Calculated properties

Q: What does r²SCAN give for LiTcO4 (Cmcm, No. 63)?
A: The mean surface energy of the equilibrium morphology is 0.22 J m⁻², the percentage area of the main crystallographic form in the equilibrium habit is 40 %, the Wulff shape flatness is 1.55, the Wulff shape elongation is 1.12, the Wulff crystal sphericity is 0.89 and the formation energy of a 5 nm nanoparticle is -1.762 eV atom⁻¹.

Task: estimate the HSEsol result for Pb3Pt2Sn5O20 (Cmmm).
Answer: formation energy from the elements -1.24 eV atom⁻¹

Q: What does r2SCAN, with faces that a learned potential relaxed and DFT didn't give for Gd2Ti2O7 pyrochlore?
A: The formation energy of a 5 nm nanoparticle from MLIP-relaxed slabs (no DFT relaxation) is -3.454 eV atom⁻¹.

Task: estimate the r²SCAN result for half-Heusler HfRhSb (100).
Answer: surface formation energy 1.84 J m⁻²

Task: estimate the r²SCAN result for WFeGe (100) (F-43m, No. 216) (no spin) (remark: may be polar).
Answer: surface formation energy 3.17 J m⁻²

Q: What does r²SCAN give for TlScSiSeS3 (P2_1, No. 4)?
A: The average volume per atom is 24.0 Å³ per atom.

Q: What does r²SCAN give for CsLuAu2Sb2 (P6_3/mmc, No. 194)?
A: The formation energy from the elements is -0.75 eV atom⁻¹.

Q: What does r²SCAN give for ThCr2Si2-type LuIr2Si2?
A: The average volume per atom is 16.0 Å³ per atom.

Task: estimate the HSE06 result for GaAsO3 (R-3, No. 148).
Answer: calculated energy band gap 4.94 eV

Q: What does r²SCAN give for SrCu2SiS4 (P3_121, No. 152)?
A: The net magnetic moment μ is 0.00 μB/atom.

Q: What does r²SCAN give for La11Cr4HfN20 (P4)?
A: The calculated energy band gap is 0.00 eV.

Task: estimate the r²SCAN result for Hf3Zr4TaC4N4 (P6_3/mmc, No. 194).
Answer: calculated density 10.16 g/cm^3, energy above the convex hull of competing phases 24 meV per atom, energy of cohesion 7.70 eV atom⁻¹ and DOS at the Fermi level 0.25 per eV per atom

Task: estimate the HSEsol result for Hf3Pt3Sb4 (I-43d, No. 220).
Answer: formation energy from the elements -0.94 eV atom⁻¹

Task: estimate the r²SCAN result for NbW2B (151) (Cmcm, No. 63).
Answer: surface formation energy 3.64 J m⁻²

Q: What does r2SCAN+rVV10 give for Cs6Ag3BiTa2Te12 (C2/c, No. 15)?
A: The G is 6 GPa and the Young's modulus E is 16 GPa.

Task: estimate the the study of adsorption in HSE06 (starting from r2SCAN's structures) result for CuSi2P3 (010) (Cc, No. 9) (slab: large) (remark: at this coverage).
Answer: adsorption energy E_ads of H at the HSE06 level -0.28 eV